Computed values

FeAlO(PO$_4$) [P2$_1$/c] by r²SCAN+U → bulk/shear modulus ratio 2.26, longitudinal wave velocity 6.78 km s⁻¹, sound velocity v$_T$ (shear mode) 3.57 km s⁻¹, mean sound velocity v$_m$ 4.00 km s⁻¹, Debye temperature θ$_D$ 509 K, κ$_L$,min 1.4 W/m·K
SrNi$_5$B$_2$ [Immm] by r²SCAN → magnitude of e²qQ/h at the B site 0.211 MHz, frequency of the uppermost B NQR line 0.110 MHz